C12H15ClN4O7 (P-1) was studied in r2SCAN+rVV10, where its formation energy equals -0.5 eV/atom. Within r²SCAN, KPaGeO5 (C2/c) is found to have a formation energy of -2.8 eV/atom.